Computed values

## CuTe (copper monotelluride) (space group R3m)
r²SCAN results
DOS within ~0.2 eV of EF: 0.650 states/eV per atom

## ZrV2B2 (space group I4/mmm)
PBEsol results
DOS within ~0.2 eV of EF: 0.517 states/eV per atom
Hill-averaged shear modulus GH: 129.7 GPa
Young's modulus E in the Hill approximation: 325.7 GPa
C11: 320.6 GPa
C12: 233.2 GPa
C13: 98.31 GPa

## Sc3LiIn3Si2 (space group P-62m)
AM05 results
DOS within ~0.2 eV of EF: 0.470 states/eV per atom

## MoTi3C2Si2 (space group Pmm2)
HSE06 results
DOS within ~0.2 eV of EF: 0.340 states/eV per atom